| compound | symmetry | theory | remark | formation energy [eV/atom] |
|---|---|---|---|---|
| yttrium arsenate | P21/c | SevenNet-l3i5 (machine-learned potential) | - | -2.1 |
| ordered CaAl1.5Ga2.5 | C222 | PET-OMAD-S (machine-learned potential) | - | -0.4 |
| CaCu2In2S5 | P1 | DFT (r2SCAN) | - | -0.9 |
| Pt5NiAs | P4/mmm | DFT-PBEsol | - | -0.1 |
| In6BAsP2Sb4 | Cm | SOGGA | - | 0.1 |
| C8H7BrO2 | P-1 | r2SCAN+D3(BJ) | - | -0.3 |
| ordered Ga0.5Al0.5Se | I4/mcm | DFT (LDA) | - | -0.6 |
| Ba2ScRuO6 | Fm-3m | DFT-PBEsol | not the ground state | -2.6 |